Simulation summary

monoclinic ZrO2 [P21/c], vanadium on the zirconium site, charge -2, spin 3/2, about C1 symmetry, nucleus: Zr with 7 O at 2.03 to 2.28 Å, 3.14 Å from the atom with the most spin by r²SCAN on HSE06 geometries (remark: hardly checked against measurements for such a metal; the isotropic part is numerically unsure by about 3 MHz; the isotropic part lacks core polarization; in a test radical the isotropic part was over 25% off the all-electron value) => ⁹¹Zr isotropic hyperfine coupling constant -1.12 MHz